First-principles data

[TASK] C on O's site with added H near the interface of amorphous SiO2 on β-Ga2O3(-201), 3.2 Å deep, β-Ga2O3 side of interface 1 (remark: one site in one model; shallow levels aren't counted; the passivant doesn't stay bonded at the defect; includes a wider rearrangement of the stack; its depth differs with its charge): most stable charge state q with Fermi level at the valence-band maximum of β-Ga2O3 = 7 e, stable charge with the Fermi level at the CBM of β-Ga2O3 = -1 e